DFT results

With r²SCAN+rVV10, we obtain for GaAl$_{5}$As$_{6}$ [Pmm2, orthorhombic] (uniaxial strain ∥ [010]: +1%) a calculated smallest direct gap of 1.656 eV.